DFT results

[r2SCAN+rVV10] V2SeS3 (Pm): formation energy from the elements = -1.0 eV per atom
[r2SCAN+rVV10] RbRaNbS4 (P2_1/m, No. 11): electron effective mass = 1.50 mₑ
[r2SCAN] Rb2TcF7 (Pmmn, No. 59): formation energy from the elements = -2.7 eV per atom
[r2SCAN] Y6HfS8 (Fm-3m, No. 225): formation energy from the elements = -2.2 eV per atom
[r2SCAN] Mg3RhAu2In3 (P-62m): closest Rh–In contact distance = 2.70 angstrom, closest Au–In contact distance = 2.82 angstrom, closest Mg–Au contact distance = 2.93 angstrom
[r2SCAN] Rb2Be(SO4)2·2H2O (P2_1/c, No. 14): electron occupation of the 4p subshell per rubidium atom = 6.0, occupied Rb 4p band center relative to the valence band maximum = -8.24 eV, electron occupation of the 1s subshell per hydrogen atom = 0.4, occupied H 1s band center relative to the valence band maximum = -7.61 eV, electron occupation of the 3p subshell per sulfur atom = 1.2, occupied S 3p band center relative to the valence band maximum = -5.94 eV
[r2SCAN+rVV10 shifted to the HSE06 gap] C13H8Cl2N6O2 (P-1, No. 2): long-wavelength refractive index = 1.89, ε∞ = 3.57, index of refraction n for 589 nm light = 2.01, optical birefringence (λ → ∞) = 0.491, birefringence (λ = 589 nm) = 0.606, energy at which direct absorption first reaches 1 per micrometre = 2.69 eV
[r2SCAN] Co3Pd3Pt2 (Cmmm, No. 65): 3d-projected local density of states at the Fermi level per eV per cobalt atom = 0.64, 4d-projected local density of states at the Fermi level per eV per palladium atom = 0.37, 5d-projected local density of states at the Fermi level per eV per platinum atom = 0.44